crystal	space group	system	functional	lattice thermal conductivity within one 100 nm grain (a) [W/(m K)]	lattice thermal conductivity within one 100 nm grain (b) [W/(m K)]	lattice thermal conductivity within one 100 nm grain (c) [W/(m K)]
Zr3Pt4Sb4	I-42m, no. 121	T = 600 K	DFT (r2SCAN)	2.6	2.6	2.3
CsYbSe2	P63/mmc, no. 194	T = 300 K	r²SCAN+rVV10	2.3	2.3	1.4
Cu2Ga2TeS3	C2, no. 5	T = 300 K	DFT (r2SCAN)	3.3	3.0	3.2
Sr4NiO6	R-3c, no. 167	T = 600 K	r²SCAN+U	1.9	1.9	2.2
Ba2SrIrO6	C2/m, no. 12	T = 300 K	DFT (r2SCAN)	1.0	0.95	1.0
MgCdSe2	P-4m2	at 300 K	r²SCAN+rVV10	4.2	4.2	2.9
SnGeO4	Cmmm	at 300 K	DFT (r2SCAN)	18	14	23
InAlWO6	P-31c, no. 163	T = 300 K	DFT (r2SCAN)	5.5	5.5	5.0